Computed values

Within MACE-MPA-0 (machine-learned potential), AlInNAs [P3m1] (remark: doubtful: the cell and its end members may not have kept one structure) is found to have an alloy formation enthalpy from the P3m1 parent compounds Al2NAs and In2NAs of -20.96 meV per atom.
Within MACE-MPA-0 (machine-learned potential), Al3InN2As2 [P3m1] (remark: doubtful: the cell and its end members may not have kept one structure) is found to have an alloy formation enthalpy from the P3m1 parent compounds Al2NAs and In2NAs of 29.09 meV per atom.